r2SCAN meta-GGA predicts that ScNbMoGa in P4mm (+0.5% biaxial strain in the (110) plane) has a strain normal to the (110) plane of -0.437 %.
r2SCAN meta-GGA predicts that D022 NbAl3 in I4/mmm (-2.4% biaxial strain in the (110) plane) has a strain normal to the (110) plane of 0.677 %.
r2SCAN meta-GGA predicts that Rb$_2$SeCl$_4$IBr in I4mm (+1.2% biaxial strain in the (110) plane) has a strain normal to the (110) plane of -1.021 %.
HSE06 hybrid DFT gives RaAuSeF in P4/nmm (-1% biaxial strain in the (110) plane) a strain normal to the (110) plane of 1.319 %.
r2SCAN meta-GGA predicts that Ti3Pd5 in P4/mmm (+1.6% biaxial strain in the (110) plane) has a strain normal to the (110) plane of -1.292 %.
r2SCAN meta-GGA predicts that ZrNi$_6$Al in P4/mmm (+3% biaxial strain in the (110) plane) has a strain normal to the (110) plane of -2.138 %.
r2SCAN meta-GGA predicts that Nb$_2$VMn$_3$ in P4/mmm (+1% biaxial strain in the (110) plane) has a strain normal to the (110) plane of -0.880 %.
r2SCAN meta-GGA predicts that HfZr$_5$Rh$_4$Cu$_2$ in I4mm (+1.5% biaxial strain in the (110) plane) has a strain normal to the (110) plane of -2.244 %.
r2SCAN meta-GGA predicts that HfV$_3$P$_2$ in I4mm (-0.75% biaxial strain in the (110) plane) has a strain normal to the (110) plane of 0.352 %.
r2SCAN meta-GGA predicts that Y$_3$Ru$_2$In in P4/mmm (+2% biaxial strain in the (110) plane) has a strain normal to the (110) plane of -1.833 %.
r2SCAN meta-GGA predicts that Y2NBi in P4/nmm (+2% biaxial strain in the (110) plane) has a strain normal to the (110) plane of -0.482 %.
r2SCAN meta-GGA gives LaAg$_2$Al$_2$ in I4/mmm (+1.5% biaxial strain in the (110) plane) a strain normal to the (110) plane of -1.547 %.
r2SCAN meta-GGA gives Ta2Si3C4Ge in I-4m2 (-4.5% biaxial strain in the (110) plane) a strain normal to the (110) plane of 5.717 %.
r2SCAN meta-GGA predicts that LaPdMnGe$_2$ in I$\bar{4}$m2 (-1% biaxial strain in the (110) plane) has a strain normal to the (110) plane of 0.931 %.
r2SCAN meta-GGA gives MgS (magnesium sulfide) in P4$_2$/mnm (-1% biaxial strain in the (110) plane) a strain normal to the (110) plane of 1.007 %.
r2SCAN meta-GGA predicts that LaPtAs in I4$_1$md (+3% biaxial strain in the (110) plane) has a strain normal to the (110) plane of -2.891 %.